Q: What does r²SCAN+D3(BJ)-ATM give for C$_6$H$_2$B$_2$Cl$_2$O$_4$ in No. 2 (under 2 GPa pressure) (remark: doubtful)?
A: The m$_h$* (harmonic average over directions) is 1.496 m_0.

Task: estimate the DFT (LDA) result for MgCd5S6 in C222.
Answer: m$_h$* (harmonic average over directions) 0.337 m_0

Task: estimate the SCAN result for ordered In$_{0.2}$Al$_{0.8}$P$_{0.2}$As$_{0.8}$ in No. 160.
Answer: m$_h$* (harmonic average over directions) 0.277 m_0

Task: estimate the SOGGA result for MgIn$_2$HfN$_4$ in No. 10.
Answer: m$_h$* (harmonic average over directions) 0.454 m_0